Co2ReO4(OH)3 in P-3, scheme: MBD-FI, parts: layers | HSE06 without dispersion (on r²SCAN+U+rVV10's structures) | exfoliation energy in HSE06 without a dispersion term: -1.9 meV/Å²
hexagonal TaHS2 in P-62c, scheme: MBD-FI, parts: layers | HSE06 without dispersion (on r²SCAN+rVV10's structures) | exfoliation energy in HSE06 without a dispersion term: -2.8 meV/Å²
hexagonal gallium monoxide in P6_3/mmc, scheme: MBD-FI, parts: layers | the tool for HSE06 with many-body dispersion | exfoliation energy in HSE06 without a dispersion term: -0.4 meV/Å²
orthorhombic Bi(OH)2F in Pmmn, scheme: MBD-FI, parts: layers | HSE06 without dispersion (on r²SCAN+D4's structures) | exfoliation energy in HSE06 without a dispersion term: 17.6 meV/Å²
orthorhombic BiMnSbSeS3 in Cmc2_1, scheme: MBD-FI, parts: layers | HSE06 without dispersion (on r²SCAN+rVV10's structures) | exfoliation energy in HSE06 without a dispersion term: 5.9 meV/Å²
triclinic Fe3Si4O10(OH)2 in P1, scheme: MBD-FI, parts: layers | HSE06 without dispersion (on r²SCAN+U+rVV10's structures) | exfoliation energy in HSE06 without a dispersion term: -2.8 meV/Å²
orthorhombic zirconium(IV) chloride in P2_12_12, scheme: MBD-FI, parts: layers | HSE06 without dispersion (on r²SCAN+rVV10's structures) | exfoliation energy in HSE06 without a dispersion term: -2.9 meV/Å²
triclinic Fe9Si13O29(OH)9N in P1, scheme: MBD-FI, parts: layers | HSE06 without dispersion (on r²SCAN+U+rVV10's structures) | exfoliation energy in HSE06 without a dispersion term: -0.2 meV/Å²
Bi2TeS2 in P321, scheme: MBD-FI, parts: layers | the tool for HSE06 with many-body dispersion | exfoliation energy in HSE06 without a dispersion term: -1.7 meV/Å²